- F/AlN(0001) at θ = 0.75 F per surface Al, surface Al atom (bonded to F and 3 N; 1.7 Å below the adsorbate-free surface's top heavy atom) beside reacted SiMe3Cl (split into C3H9Si (on F) and Cl (on Al)), surface concentration Γ = 1.00 nm⁻²: r²SCAN ΔSCF on r²SCAN+rVV10 geometries (remark: its lab check passed, but had no case like this; the slab has an unscreened polarization field; other products may be lower) Al 2p3/2 final-state shift vs. the substrate line 0.42 eV